Calculated properties

compound; symmetry; system; functional; remark; result
monoclinic PdAu3Cu2Sn8; Pm; -; DFT (r2SCAN); -; "electronic DOS in a window of about ±0.4 eV centered on the Fermi energy 0.358 states/eV per atom; excess enthalpy over a mechanical mixture of R-3m Pd2CuSn4 and R-3m Au2CuSn4 -2.630 meV/atom"
tetragonal Ra2ZrO4; I4/mmm; neutral vacant Zr site, 35-atom supercell, elemental reference states; DFT (r2SCAN); -; ΔEf 16.28 eV
MgCd2Zn2S5; Cm; -; r²SCAN+D4; -; conduction-band effective mass 0.20 mₑ
Zr4NiS8; C2/m; (100) surface, 8.4 Å film; DFT (r2SCAN); -; calculated band gap 0.00 eV
orthorhombic ZrHf2Se; Cmcm; -; DFT (r2SCAN); -; incompressibility 125 GPa
Hf6PtTe2; P-62m; (10-10) surface, 19.8 Å film; DFT (PBEsol); -; electronic DOS in a window of about ±0.2 eV centered on the Fermi energy 0.802 states/eV per atom
AgCu2I4; I-4; neutral Ag vacancy, 35-atom cell; hybrid DFT (HSE06); -; electronic DOS in a window of about ±0.4 eV centered on the Fermi energy 0.706 states/eV per atom
monoclinic K2RbAg3O6; P2/m; -; DFT (PBEsol); doubtful; "average high-frequency dielectric constant 4.998; n∞ (orientational average) 2.236"
cubic SrRhAs; P213; (001) surface, 13.0 Å thick film; DFT (LDA); -; work function φ 3.61 eV
tetragonal Au6Si; P4/mmm; neutral vacant Au site (site 2 of 3), 28-atom host supercell, Si-rich regime; MACE-MPA-0 (machine-learned potential); -; ΔEf 0.34 eV
Zr2CoGe; P21/m; (001) surface, 13.7 Å film; hybrid DFT (HSE06); -; calculated band gap 0.00 eV
tetragonal RhAg8; I4/mmm; neutral vacant Ag site (next to 11 Ag and 1 Rh), 27-atom host supercell; HSEsol; -; electronic DOS in a window of about ±0.4 eV centered on the Fermi energy 0.340 states/eV per atom
tetragonal Ni2ZrGe2; P4/nmm; (100) surface, 3.8 Å thick film; TM; -; work function φ 4.50 eV
trigonal La6Sb2AsBr6; P-31m; -; vdW-DF2; -; electronic DOS in a window of about ±0.4 eV centered on the Fermi energy 0.487 states/eV per atom
Ba2Ca2ZnCd; Pm; -; DFT (r2SCAN); -; "calculated density 3.594 g/cm³; mean nearest-neighbour (NN) spacing 3.172 angstrom; average bond length from Zn to its 2 closest atoms 2.816 angstrom; average bond length from Cd to its 2 closest atoms 2.816 angstrom"
tetragonal ordered BaIn0.5Ga1.5Ge2; P-4m2; neutral In-on-Ge antisite defect (site 3 of 3), 30-atom host supercell; hybrid DFT (HSE06); -; electronic DOS in a window of about ±0.4 eV centered on the Fermi energy 0.246 states/eV per atom